DFT results

Within optB88-vdW//r²SCAN+rVV10, Mo(CO)6 adsorbed on a full inhibitor layer of hexafluoroacetylacetone (enol) (bound by Hhfac → C5HO2F6* + ½ H2; 2.6 per nm²), less one molecule per cell, on clean Mo(110) (surface cell area 1.54 nm²) (remark: not checked against measurements) is found to have a ΔE$_{ads}$ for the molecularly adsorbed state (negative = stable) of -1.02 eV.
Within optB88-vdW//rev-vdW-DF2, Ta(NH$_2$)F$_5$(ads) → Ta(NH$_2$)F$_4$(ads) + F(ads) on ε-TaN(10$\bar{1}$1) (N termination) (remark: this method puts whole depositions too far uphill; a bond is so stretched that an adsorbate may be little more than its pieces) is found to have a reaction energy for separately adsorbed reactants and products of -1.56 eV.
the reaction Me-amd* → CH3NC(CH2)NCH3* + H* on Si-terminated CoSi2(111) (Me-amd: N,N'-dimethylacetamidinate) was studied in r²SCAN+rVV10//rev-vdW-DF2 (remark: not checked against measurements), where its reaction energy for separately adsorbed reactants and products equals 0.18 eV.
Within TASK on r²SCAN geometries, F-substituted ZnO (P63mc, O-site dopant fraction 1.39%, dopant density 5.9×10²⁰ cm⁻³) (neutral dopants arranged periodically, fixed undoped r2SCAN cell, without spin-orbit interaction) (remark: not checked against measurements) is found to have a ΔE$_V$ on doping (host-core aligned) of -0.015 eV, a VBM spectral weight of 97 %, a F contribution to the valence band maximum of 0.0 %, an E$_C$(doped) − E$_C$(undoped) with the host cores aligned of -0.059 eV, a Bloch character retained by the conduction band edge of 99 % and a F character at the bottom of the conduction band of 0.3 %.